DFT results

| Formula | Symmetry | Case | Method | Result |
|---|---|---|---|---|
| BaYBSe4 | P2_1/m | Sr dopant on a Ba site (Sr(Ba)), 1-in-8 replacement | MACE-MPA-0 (machine-learned potential) | substitution energy 0.3 eV |
| Tl2CdGeSe4 | I-42m | neutral Ge antisite on the Se site (Ge(Se)), 32 atoms per supercell | r2SCAN | average displacement of first-nearest-neighbor atoms away from the defect site -0.068 angstrom; largest atomic shift in the host crystal 0.416 angstrom |